First-principles data

## tetragonal ScRhAu2 in P4/mmm
r²SCAN results
wavelength (dip in reflectance): 560 nm
reflectance (dip in reflectance): 61 %